compound; space group; functional; total magnetic moment per atom [Bohr magnetons per atom]
InSe; Pbca, #61; r2SCAN+rVV10; 0.00
Zn₃CdMg₂Cs₄Te₈; C2, #5; r²SCAN; 0.00
Ti₂Al₂GeO₉; C2/c, #15; HSEsol; 0.00
GaGe₂; Pmma, #51; r²SCAN; 0.00
WTiCl₆; P3̄1m, #162; r2SCAN+U+rVV10; 0.25
WTiN₂; P4/mmm, #123; r²SCAN; 0.00
BaReOs3Si4; P21/m; r²SCAN; 0.00
Zn₁₃Ba; Fm3̄c, #226; r²SCAN; 0.00
Ba2YFeO6; Fm-3m; r2SCAN+U; 0.00
Bi₂PbTe₄; R3̄m, #166; HSE06+D3; 0.00
CrScS₃; P6₃22, #182; HSE; 0.00
Al₉Ga₆Mg₃Sc₂; R3̄m, #166; r²SCAN; 0.00
RbVWO6; Cc; r²SCAN; 0.00
Ag₄CaBa; P6/mmm, #191; r²SCAN; 0.00
AlLiP₂Se₆; P3̄1c, #163; HSE06+D3; 0.00
MgAgLiGeTe₄; I4̄, #82; r²SCAN; 0.00